First-principles data

orthorhombic ZnSn₂O₅ (Cmcm, no. 63)
functional: GGA-PBEsol
formation energy: -1.63 eV per atom

tetragonal FeCo₂Ni (I4/mmm, no. 139)
functional: SevenNet-l3i5 (machine-learned potential)
formation energy: -0.06 eV per atom